## AuRh₈ (I4/mmm)
SevenNet-l3i5 (machine-learned potential) results
remark: without LO-TO splitting
maximum zone-center phonon frequency (no LO-TO splitting): 187 cm-1

## Zn₂Ba₂Ge (C2/c)
DFT-PBEsol results
remark: without LO-TO splitting
maximum zone-center phonon frequency (no LO-TO splitting): 172 cm-1

## Zn₂MgO₃ (P3m1)
DFT-PBEsol results
remark: without LO-TO splitting
maximum zone-center phonon frequency (no LO-TO splitting): 609 cm-1

## Ba4RhAu (C2/m)
DFT-HSE06 results
remark: without LO-TO splitting
maximum zone-center phonon frequency (no LO-TO splitting): 98 cm-1

## Cs2Sr2PAs (P4mm)
DFT-PBEsol results
remark: without LO-TO splitting
maximum zone-center phonon frequency (no LO-TO splitting): 190 cm-1

## Pd3P2O8 (P-1)
MACE-MPA-0 (machine-learned potential) results
remark: without LO-TO splitting
maximum zone-center phonon frequency (no LO-TO splitting): 1040 cm-1

## C₄H₁₅B₁₁Br₆Sn (P1̄)
rVV10 results
remark: without LO-TO splitting
maximum zone-center phonon frequency (no LO-TO splitting): 3109 cm-1

## TaSi6C3Ge4 (R3m)
PET-MAD-S 1.6 (machine-learned potential) results
remark: without LO-TO splitting
maximum zone-center phonon frequency (no LO-TO splitting): 807 cm-1

## LiBrF₆ (R3̄m)
optB88-vdW results
remark: without LO-TO splitting
maximum zone-center phonon frequency (no LO-TO splitting): 553 cm-1

## Cs₂SCl₄Br₂ (I4/mmm)
PET-OMat-S (machine-learned potential) results
remark: without LO-TO splitting
maximum zone-center phonon frequency (no LO-TO splitting): 324 cm-1

## Ta5Mn4Fe (P4/mmm)
DFT-PBEsol results
remark: without LO-TO splitting
maximum zone-center phonon frequency (no LO-TO splitting): 292 cm-1

## Na6PNbS8 (P-4m2)
SevenNet-l3i5 (machine-learned potential) results
remark: without LO-TO splitting
maximum zone-center phonon frequency (no LO-TO splitting): 502 cm-1

## InAl2 (I4/mmm)
DFT-HSE06 results
remark: doubtful: it relaxed to a cell whose proportions differ from the given one's by over 8%; without LO-TO splitting
maximum zone-center phonon frequency (no LO-TO splitting): 263 cm-1

## AgBa₄P (P2/m)
PET-OMat-S (machine-learned potential) results
remark: without LO-TO splitting
maximum zone-center phonon frequency (no LO-TO splitting): 178 cm-1

## PtZnRh₆ (Cmmm)
DFT-PBEsol results
remark: without LO-TO splitting
maximum zone-center phonon frequency (no LO-TO splitting): 249 cm-1

## Pb3S2Se (C2/c)
DFT-PBEsol results
remark: without LO-TO splitting
maximum zone-center phonon frequency (no LO-TO splitting): 208 cm-1